Computed values

We ran transition-state theory on optB88-vdW//r2SCAN+rVV10 on the reaction Hf(NMe2)4 → C8H23HfN4* + H* (by C-H scission; Hf(NMe2)4 = tetrakis(dimethylamido)hafnium) at a full inhibitor layer of 3-hexyne (bound by hexyne → C6H9* + ½ H2; 3.2 per nm²), less one molecule per cell, on clean Ru(0001) surface (1.57 nm² periodic slab, gas held at 10 Pa) (remark: not checked against measurements; with estimated vibrations) and found that its Arrhenius activation energy at 250 °C, relative to the adsorbed state is 0.90 eV, its log10 of the forward rate constant from the adsorbed state (s⁻¹) at 250 °C is 0.0, its lg(k_rev/s⁻¹), T = 250 °C is 8.9 and its log10 of the probability of reaction per gas-surface collision at 250 °C is -12.1.
When an In atom (bonded to 6 O; 3.63 Å from the defect) at an O vacancy holding one H (charge -1; as H on metal; the missing O was bonded to 3 In and 1 Ga; nearest metals In at 1.7 Å, Ga at 2.2 Å, In at 2.2 Å, Ga at 2.5 Å and Ga at 3.5 Å) in indium gallium oxide (amorphous, 2 In per 1 Ga) is calculated with r²SCAN (remark: such values missed their lab check, which had only other elements; a learned potential made the glass; metals trap two of the electrons, and in HSE06 such forms are almost never as stable as charge +1; the sign means little, as η is near 1), the ¹¹⁵In quadrupolar coupling constant C_Q is -77 MHz and the η (EFG) is 0.98.